Q: What does DFT-PBEsol give for NiAs-type VP (P63/mmc)?
A: The density of states within about 0.4 eV of the Fermi level is 0.607 states/eV per atom.

Task: estimate the rev-vdW-DF2 result for GeSn$_{6}$C$_{7}$ (R3m).
Answer: density of states within about 0.4 eV of the Fermi level 0.230 states/eV per atom

Task: estimate the DFT-PBE result for CoBa$_{2}$S$_{2}$Br$_{2}$ (I4/mmm) (magnetic ordering: ferromagnetic).
Answer: density of states within about 0.4 eV of the Fermi level 0.569 states/eV per atom, spin polarisation near the Fermi level -80.10 % and largest spin moment on one atom 1.884 μB

Q: What does optB88-vdW give for Pb2CGe (P3m1)?
A: The density of states within about 0.4 eV of the Fermi level is 0.317 states/eV per atom.